Computed values

r2SCAN+rVV10 run on triclinic C₅H₁₀N₇NaO₂ (P1̄), (101) facet, H (out of NaH) termination above O (out of H₂O), 2 H (out of H₂O), N, CN, Na (out of NaH) and N finished: specific surface energy = 0.2 J m-2
r2SCAN+rVV10 run on tetragonal InAlSb₂ (indium aluminum antimonide) (P4̄m2), (100) facet, InSb termination above AlSb, from the bulk band edges finished: IP = 4.8 eV
r2SCAN+rVV10 with HSE06 band edges run on monoclinic Cu₂ZrTe₃ (copper zirconium telluride) (C2/m), zirconium-site vanadium, in the growth that favours it most (remark: further charges may be stable) finished: formation energy at the VBM for charge state +1 = 0.97 eV, formation energy at the VBM for charge state 0 = 0.42 eV, formation energy at the VBM for charge state -1 = 0.60 eV, formation energy at the VBM for charge state -2 = 1.23 eV
HSE run on alpha-beryllia, nearest-neighbor V(O)–V(O) pair finished: total magnetisation (charge state +2) = 0 Bohr magnetons, total magnetisation (charge state +1) = 1 Bohr magnetons, total magnetisation (charge state 0) = 0 Bohr magnetons, total magnetisation (charge state -1) = 1 Bohr magnetons, total magnetisation (charge state -2) = 0 Bohr magnetons